Computed values

Task: estimate the DFT (PBEsol) result for BiVTe4 (#187).
Answer: net spin moment 0.12 Bohr magnetons per atom

Q: What does DFT (r2SCAN) give for KFeZn3F9 (P-6c2)?
A: The net spin moment is 0.29 Bohr magnetons per atom.

Task: estimate the PW91 result for Ba2LaRuO6 (#148) (remark: not the ground state).
Answer: net spin moment 0.30 Bohr magnetons per atom

Q: What does DFT (PBE) give for Mn3FeSi4 (#146)?
A: The net spin moment is 0.37 Bohr magnetons per atom.

Task: estimate the AM05 result for MnCoPd2 (#47).
Answer: net spin moment 1.55 Bohr magnetons per atom

Q: What does DFT (r2SCAN) give for iron(II) oxide (#131) (on the lattice of CuO)?
A: The net spin moment is 2.00 Bohr magnetons per atom.

Q: What does DFT (PBEsol) give for YVO3 (#74) (+1% uniaxial strain along [010])?
A: The net spin moment is 0.40 Bohr magnetons per atom.

Task: estimate the DFT (PBEsol) result for CrTiHfN3 (#156) (-1.2% uniaxial strain along [0001]).
Answer: net spin moment 0.00 Bohr magnetons per atom

Q: What does DFT (r2SCAN) give for AuVO2 (#166)?
A: The net spin moment is 0.27 Bohr magnetons per atom.

Q: What does PBE+U give for K6FeO4 (#186)?
A: The net spin moment is 0.43 Bohr magnetons per atom.

Task: estimate the DFT (PBE) result for Fe2CoNi5 (#47) (-0.8% biaxial strain in the (100) plane).
Answer: net spin moment 1.28 Bohr magnetons per atom

Task: estimate the PBE+U result for PdNiPt2O6 (Cmmm).
Answer: net spin moment 0.00 Bohr magnetons per atom

Task: estimate the PBE+U result for Rb2Cr2Al2O7 (P-3m1).
Answer: net spin moment 0.00 Bohr magnetons per atom

Q: What does DFT (PBE) give for Sr2FeVO6 (#123)?
A: The net spin moment is 0.29 Bohr magnetons per atom.

Task: estimate the PBE+U result for GdMnCu4Pb (#62).
Answer: net spin moment 0.51 Bohr magnetons per atom

Task: estimate the PBE+U result for V4Cr2O9F3 (#38).
Answer: net spin moment 0.61 Bohr magnetons per atom

Q: What does DFT (r2SCAN) give for Mn5NiSnGe (#38) (-1.5% uniaxial strain along [001], other dimensions held)?
A: The net spin moment is 1.88 Bohr magnetons per atom.

Q: What does RPBE give for AuFeSe2 (Amm2)?
A: The net spin moment is 0.80 Bohr magnetons per atom.

Task: estimate the PBE+U result for Mn2PCl (#166) (at 6 GPa).
Answer: net spin moment 0.00 Bohr magnetons per atom

Q: What does DFT (r2SCAN) give for Sr2MnSi2O7 melilite?
A: The net spin moment is 0.00 Bohr magnetons per atom.

Q: What does DFT (PBE) give for CrTiCN (#123) (remark: not the ground state)?
A: The net spin moment is 0.59 Bohr magnetons per atom.

Q: What does DFT (PBEsol) give for Cu2CrO4 (C2/c) (remark: doubtful: it relaxed to a cell whose proportions differ from the given one's by over 8%)?
A: The net spin moment is 0.01 Bohr magnetons per atom.

Q: What does DFT (PBE) give for TiPtAl2 (#225) (+0.5% uniaxial strain along [110])?
A: The net spin moment is 0.53 Bohr magnetons per atom.

Task: estimate the RPBE result for FeCo2PtNi4 (#115).
Answer: net spin moment 1.16 Bohr magnetons per atom